SrZn₂As₂(0001) [P3̄m1]/MoSe₂(0001) [P6₃/mmc] by r2SCAN+rVV10 with HSE06 band edges → valence band offset (SrZn₂As₂ relative to MoSe₂) 0.719 eV, conduction band offset (SrZn₂As₂ relative to MoSe₂) 0.405 eV